{"formula": "LiZnP(110)/BAs(110) heterojunction", "xc": "r2SCAN+rVV10 with HSE06 band edges", "valence offset (film less substrate) [eV]": -0.604, "conduction offset (film less substrate) [eV]": -0.506}
{"formula": "CrI3(0001)/MoSe2(0001) heterojunction", "xc": "r2SCAN+rVV10 with HSE06 band edges", "valence offset (film less substrate) [eV]": -0.508, "conduction offset (film less substrate) [eV]": -0.431}
{"formula": "zinc-blende BN(100)/MgTi2O5(110) heterojunction, coincidence cell 2", "xc": "r2SCAN+rVV10 with HSE06 band edges", "valence offset (film less substrate) [eV]": 2.17, "conduction offset (film less substrate) [eV]": 3.51}
{"formula": "Sr3P2O8(0001)/BaMg2Sb2(0001) heterojunction", "xc": "r2SCAN+rVV10 with HSE06 band edges", "valence offset (film less substrate) [eV]": -3.55, "conduction offset (film less substrate) [eV]": 2.82}
{"formula": "La4Ti3O12(10-14)/SrTiO3(100) heterojunction", "xc": "r2SCAN+rVV10 with HSE06 band edges", "valence offset (film less substrate) [eV]": -0.0534, "conduction offset (film less substrate) [eV]": 1.11}
{"formula": "R-3m YOF(0001) on P41212 SiO2(101)", "xc": "r2SCAN+rVV10 with HSE06 band edges", "valence offset (film less substrate) [eV]": 1.08, "conduction offset (film less substrate) [eV]": 0.186}
{"formula": "P212121 BaSiO3(001) on P-3m1 CaMg2Bi2(01-11), fit 3", "xc": "r2SCAN+rVV10 with HSE06 band edges", "valence offset (film less substrate) [eV]": -3.69, "conduction offset (film less substrate) [eV]": 2.20}
{"formula": "CaSb2O6(10-12)/Si(100) heterojunction", "xc": "r2SCAN+rVV10 with HSE06 band edges", "valence offset (film less substrate) [eV]": -4.29, "conduction offset (film less substrate) [eV]": -0.604}